Computed values

Calculations on Co2Mn2C (P4/mmm, no. 123) with r2SCAN yield a largest atomic moment of 3.04 μB, a magnetisation of 1.94 T, a size of the spin polarisation at Fermi level of 11 % and a lead of parallel spins over the best other order of 98 meV per magnetic atom.
Calculations on WNi2O5 (P-1, no. 2) with r2SCAN+U yield a formation energy of -1.66 eV/atom.
Calculations on Cs12C2Te5 (P-62m, no. 189) with HSE06 yield a calculated band gap of 2.45 eV.
With PET-MAD, harmonic, on a structure that the potential relaxed and DFT didn't, we obtain for Sr2LaGaS5 (Pnma) a lowest optical phonon at Γ (negative if imaginary) by a learned potential of 43 cm⁻¹, a highest phonon at Γ without the LO shift by a learned potential of 416 cm⁻¹, a lowest phonon among the waves that double the cell (negative if imaginary) by a learned potential of 30 cm⁻¹, a most imaginary phonon (negative, or 0 if there is none) by a learned potential of 0 cm⁻¹, a top of the phonon spectrum by a learned potential of 423 cm⁻¹ and a mean phonon frequency by a learned potential of 169 cm⁻¹.
With r2SCAN, we obtain for Ti2ON2(-311) (P1, no. 1) a surface energy of 1.24 J/m2.
With r2SCAN, we obtain for Co2Mn3Ge5 (P3m1, no. 156) (remark: the magnetic order is undecided) a largest atomic moment of 4.03 μB, a magnetisation of 0.78 T, a size of the spin polarisation at Fermi level of 34 % and a lead of parallel spins over the best other order of -21 meV per magnetic atom.
Calculations on VTiLaO6 (P-1, no. 2) with r2SCAN yield a calculated least direct gap of 3.05 eV.
With r2SCAN, we obtain for Sc2Ca2O5 (C2/m, no. 12) a volume of 13.3 Å³/atom.
With r2SCAN, we obtain for Rb3OI (Pm-3m, no. 221) a volume of 34.7 Å³/atom.
With r2SCAN, we obtain for Hf2B (P-3m1, no. 164) a formation energy of -0.49 eV/atom.
Calculations on Zn2MoSiN4 (R3m) with r2SCAN yield a magnetic moment of 0.00 μB/atom.
With r2SCAN, we obtain for WHfSi(102) (Pnma, no. 62) a surface energy of 2.82 J/m2.
Calculations on Mg2VO4 (Imma) with r2SCAN yield a calculated band gap of 0.85 eV.
With r2SCAN+U+rVV10, we obtain for W2TiO7 (Imm2, no. 44) a formation energy of -2.42 eV/atom.
With r2SCAN+U, we obtain for vanadium monoxide (VO) (C2/m, no. 12) a calculated band gap of 0.00 eV.
Calculations on ordered Hf0.5Zr0.5Co2Si (P4/mmm, no. 123) with r2SCAN yield a shear modulus of 86 GPa and a Young's modulus of 226 GPa.
With r2SCAN, we obtain for NbY2O5 (R-3m, no. 166) (remark: the magnetic order is undecided) a magnetic moment of 0.12 μB/atom.
With r2SCAN, we obtain for Ba5CAs2 (P-1, no. 2) a volume of 37.0 Å³/atom.
Calculations on Be3B14(10-14) (R3m, no. 160) with r2SCAN yield a surface energy of 1.60 J/m2.
Calculations on ZrPtO4 (P21/c, no. 14) with r2SCAN yield a density of 8.10 g/cm³ and a cohesive energy of 5.76 eV/atom.
With r2SCAN, we obtain for GdBaO (P4/nmm, no. 129) (remark: the magnetic order is undecided) a largest atomic moment of 6.89 μB, a magnetisation of 0.04 T, a size of the spin polarisation at Fermi level of 55 % and a lead of parallel spins over the best other order of -7.4 meV per magnetic atom.
Calculations on Rh3Re3Y2B4 (P6/mmm, no. 191) (nonmagnetic calculation) with r2SCAN yield a density of 11.23 g/cm³, a cohesive energy of 6.45 eV/atom and a states at Fermi level of 0.447 per eV per atom.
With r2SCAN, we obtain for TaNb2O8 (P-1) a density of 5.58 g/cm³, an energy above competing phases of 39 meV/atom and a cohesive energy of 6.74 eV/atom.
With r2SCAN+DMFT at 600 K with a fixed double counting, we obtain for Hf2TiC3 (P-3m1) a magnetic ions' share of the states at the poorer edge of the gap by DMFT, taken as 0 if there is no gap or a wide band sets it of 0.00 %.